Computed values

According to r2SCAN, La3Ni (Pnma) has an optical dielectric constant (real part, 633 nm) of -8.5 and an imaginary part of the dielectric function at 633 nm of 23. At the r²SCAN+rVV10 level, BaB2H6 (R3m) shows a Vzz at the Ba nucleus of 8.30 ×10²¹ V/m², a barium electric field gradient (EFG) asymmetry parameter of 0.00, an abs(CQ) for Ba of 47.4 MHz and a highest ν_NQR(Ba) of 23.7 MHz. According to r2SCAN, monoclinic ZrTi4N (C2/c) (remark: metallic, and in good metals electrons carry most of the heat) has a K/G of 2.01, a speed of longitudinal sound waves of 6.61 km/s, a S-wave velocity VS of 3.61 km/s, a mean sound velocity vm of 4.03 km/s, a θ_Debye of 476 K and a κph,min of 1.2 W/m·K. According to r2SCAN, La3Ru2Cu2Ge4 (Immm) has a number of electrons in occupied 3d states per Cu atom of 9.7, an occupied Cu 3d band centre relative to EF of -3.32 eV, a number of electrons in occupied 4s states per Ge atom of 1.3, an occupied Ge 4s band centre relative to EF of -8.88 eV, a number of electrons in occupied 4p states per Ge atom of 3.0 and an occupied Ge 4p band centre relative to EF of -2.82 eV. At the r2SCAN level, tetragonal Ca4CuGa (I422) shows a formation energy from the elements of -0.17 eV atom⁻¹. According to r²SCAN+rVV10, monoclinic C12H8Cl2FeN4 (P21/c) has a volume scaling exponent of the magnetic moment of 0.03 and a hydrostatic bulk modulus of 12.5 GPa. According to r2SCAN, orthorhombic MgCoIr (Imma) has a Co 3d projected DOS at the Fermi level (states/eV per Co atom) of 0.50 and an Ir 5d projected DOS at the Fermi level (states/eV per Ir atom) of 0.63. At the r²SCAN+U level, cubic Tl2NiInF6 (Fm-3m) shows a mean Bader basin volume V_Bader of Tl of 26.5 Å^3, a mean Bader basin volume V_Bader of Ni of 8.8 Å^3, a mean Bader basin volume V_Bader of In of 14.6 Å^3 and a mean Bader basin volume V_Bader of F of 13.4 Å^3. At the r2SCAN level, trigonal KNaSO4 (P3m1) shows a mean Bader basin volume V_Bader of K of 18.1 Å^3, a mean Bader basin volume V_Bader of Na of 8.8 Å^3, a mean Bader basin volume V_Bader of S of 3.5 Å^3 and a mean Bader basin volume V_Bader of O of 16.5 Å^3. According to r2SCAN, NiCuZn (I4mm) has a bare Drude plasma energy of 6.42 eV, a minimum unscreened plasma energy over polarizations of 6.09 eV, a lowest plasmon energy ħω_pl of 11.49 eV, a localized surface plasmon resonance quality factor −ε1/ε2 at 633 nm of 0.50, a solar absorptance of an opaque sample of 33 % and a visible light transmission (VLT) through a 10 nm film of 28 %. At the r2SCAN level, tetragonal Sr2Zn4In3Ge (P-4m2) shows a formation energy from the elements of -0.34 eV atom⁻¹. According to r²SCAN+rVV10 shifted to the HSE06 gap, C14H20CuN10O8 (P-1) has a zero-frequency electronic refractive index of 1.65, an ion-clamped dielectric constant of 2.74, a RI at 589 nm of 1.67, a birefringence Δn at long wavelengths of 0.233, a Δn(589 nm) of 0.246 and an Abbe's number of 47.